First-principles data

Formula & Case & Theory & Remark & Result \\
\hline
the reaction Ir(C2H4)2(Cp)* → Ir(C2H4)2* + (Cp)* on Ir(211) & - & harmonic transition-state theory on r2SCAN+rVV10//rev-vdW-DF2 & the same calculation in rev-vdW-DF2 missed its lab check on barriers; an adsorbate's ring lies on the surface, and has nearly left its metal; the saddle has no imaginary mode on a rigid slab; it probably has a faster way to split & 200 °C forward rate constant, log10(k/s⁻¹) 12.5; 300 °C forward rate constant, log10(k/s⁻¹) 12.5; 400 °C forward rate constant, log10(k/s⁻¹) 12.5 \\
reaction MoO2(acac)2* → MoO2(CH3C(O)CC(CH3)O)(acac)* + H* on Mo(110) precovered with 24.0 B per nm² & 1.75 nm² cell, acac: acetylacetonate & harmonic transition-state theory on optB88-vdW//rev-vdW-DF2 & the same calculation in rev-vdW-DF2 missed its lab check on clean surfaces' barriers; a ligand has nearly left the adsorbed molecule; the barrier may be too high, as the path starts above the reactants' lowest state; the search may have missed a lower arrangement of the layer; may be too fast, as any rise to the separated fragments isn't counted & 200 °C forward rate constant, log10(k/s⁻¹) -5.5; 300 °C forward rate constant, log10(k/s⁻¹) -2.2; 400 °C forward rate constant, log10(k/s⁻¹) 0.1 \\
*CoH(PF$_{3}$)$_{4}$ → *Co(PF$_{3}$)$_{4}$ + *H on the Co/Si-terminated CoSi$_{2}$(110) facet & - & harmonic transition-state theory on r2SCAN+rVV10//rev-vdW-DF2 & the same calculation in rev-vdW-DF2 missed its lab check on barriers & 200 °C forward rate constant, log10(k/s⁻¹) 7.5; 300 °C forward rate constant, log10(k/s⁻¹) 8.5; 400 °C forward rate constant, log10(k/s⁻¹) 9.2; 300 °C reverse rate constant per site at unit coverages, log10(k/s⁻¹) 10.8; log10 γ at 300 °C, γ = reaction probability per gas-surface collision -3.9 \\
N$_{2}$H$_{4}$(ad) → NH$_{2}$NH(ad) + H(ad) on EtCp/Rh(111) (EtCp precoverage 1.9 × 10¹⁴ cm⁻²) & 1.57 nm² cell & harmonic transition-state theory on r2SCAN+rVV10//rev-vdW-DF2 & the same calculation in rev-vdW-DF2 missed its lab check on clean surfaces' barriers; the slab's lower magnetic state isn't used & 200 °C forward rate constant, log10(k/s⁻¹) 5.5; 300 °C forward rate constant, log10(k/s⁻¹) 6.6; 400 °C forward rate constant, log10(k/s⁻¹) 7.4; 300 °C reverse rate constant per site at unit coverages, log10(k/s⁻¹) 3.2 \\
reaction Ru(C6H6)(chd)* + O* → Ru(chd)* + cyclo[CH(O)CHCHCHCHCH]* on Ru(10-11) & chd: 1,3-cyclohexadiene & harmonic transition-state theory on r2SCAN+rVV10//rev-vdW-DF2 & the same calculation in rev-vdW-DF2 missed its lab check on barriers; only an estimate, as no saddle converged & log10 of the forward reaction rate per site in s⁻¹ at unit coverages and 200 °C 3.0; log10 of the forward reaction rate per site in s⁻¹ at unit coverages and 300 °C 4.7; log10 of the forward reaction rate per site in s⁻¹ at unit coverages and 400 °C 6.0 \\
reaction NiCp2* → Ni(Cp)* + (Cp)* on Al-terminated Ni2Al3(10-11) & - & harmonic transition-state theory on optB88-vdW//rev-vdW-DF2 & the same calculation in rev-vdW-DF2 missed its lab check on barriers; DFT didn't follow the whole path; the saddle is mainly another motion than the bond's breaking & 200 °C forward rate constant, log10(k/s⁻¹) 2.8; 300 °C forward rate constant, log10(k/s⁻¹) 4.6; 400 °C forward rate constant, log10(k/s⁻¹) 5.9; 300 °C reverse rate constant per site at unit coverages, log10(k/s⁻¹) -23.1; log10 γ at 300 °C, γ = reaction probability per gas-surface collision 0.0 \\
C–SiCl$_{3}$ bond scission in cyclo[CH(SiCl$_{3}$)CHCHCHCH]* giving (Cp)* + SiCl$_{3}$* on Si/Ti-terminated C54-TiSi$_{2}$(131) (lattice axes a < b < c) & - & harmonic transition-state theory on optB88-vdW//rev-vdW-DF2 & the same calculation in rev-vdW-DF2 missed its lab check on barriers & 200 °C forward rate constant, log10(k/s⁻¹) 10.1; 300 °C forward rate constant, log10(k/s⁻¹) 10.7; 400 °C forward rate constant, log10(k/s⁻¹) 11.1; 300 °C reverse rate constant per site at unit coverages, log10(k/s⁻¹) -8.7; log10 γ at 300 °C, γ = reaction probability per gas-surface collision 0.0 \\
reaction cyclo[CH2CH2CH2CHCHCH]* → chd* + H* on Si-terminated hexagonal MoSi2(10-11) & chd: 1,3-cyclohexadiene & harmonic transition-state theory on rev-vdW-DF2 & this method missed its lab check on barriers & 200 °C forward rate constant, log10(k/s⁻¹) 4.1; 300 °C forward rate constant, log10(k/s⁻¹) 5.5; 400 °C forward rate constant, log10(k/s⁻¹) 6.4; 300 °C reverse rate constant per site at unit coverages, log10(k/s⁻¹) 3.6 \\
decomposition of surface-bound CHCHCCHCHCC to surface-bound CHCHCCHCH and C2 on aluminum-terminated NiAl(100) & - & harmonic transition-state theory on RPBE//rev-vdW-DF2 & - & 200 °C forward rate constant, log10(k/s⁻¹) 2.2; 300 °C forward rate constant, log10(k/s⁻¹) 4.2; 400 °C forward rate constant, log10(k/s⁻¹) 5.6; 300 °C reverse rate constant per site at unit coverages, log10(k/s⁻¹) 1.5 \\
the reaction Ta(CH3)2(NH2)Cl2* → Ta(CH3)2Cl2* + NH2* on N-terminated ε-TaN(10-11) & - & harmonic transition-state theory on RPBE//rev-vdW-DF2 & a bond is so stretched that an adsorbate may be little more than its pieces & 200 °C forward rate constant, log10(k/s⁻¹) 11.9; 300 °C forward rate constant, log10(k/s⁻¹) 12.1; 400 °C forward rate constant, log10(k/s⁻¹) 12.3 \\
reaction Ni(EtCp)2* → Ni(EtCp)* + (EtCp)* on Ni/Si-terminated NiSi(111) precovered with 1.3 (EtCp) per nm² & 1.54 nm² cell & harmonic transition-state theory on r2SCAN+rVV10//rev-vdW-DF2 & the same calculation in rev-vdW-DF2 missed its lab check on clean surfaces' barriers; DFT didn't follow the whole path & 200 °C forward rate constant, log10(k/s⁻¹) 1.5; 300 °C forward rate constant, log10(k/s⁻¹) 3.5; 400 °C forward rate constant, log10(k/s⁻¹) 4.9; 300 °C reverse rate constant per site at unit coverages, log10(k/s⁻¹) -19.4 \\
reaction Ru(Cp)* → Ru* + (Cp)* on Al-terminated RuAl(100) precovered with 7.4 Al per nm² & 1.07 nm² cell & harmonic transition-state theory on r2SCAN+rVV10//rev-vdW-DF2 & the same calculation in rev-vdW-DF2 missed its lab check on clean surfaces' barriers; DFT didn't follow the whole path & 200 °C forward rate constant, log10(k/s⁻¹) -12.3; 300 °C forward rate constant, log10(k/s⁻¹) -7.9; 400 °C forward rate constant, log10(k/s⁻¹) -4.8; 300 °C reverse rate constant per site at unit coverages, log10(k/s⁻¹) 10.0 \\